crystal  symmetry  system  theory  result
NiMn(SeO4)2 (10-11)  P-3m1  terminated by a half layer of Ni over 2 O, from the bulk band edges  r2SCAN+U  electron affinity χ 5.6 eV
spodumene (LiAlSi2O6)  -  (1 1 -1)-oriented surface, terminated by Li over O  r2SCAN  occupied surface-state energy relative to the VBM 1.71 eV; mean tensile surface stress (τ11 + τ22)/2 -0.4 N/m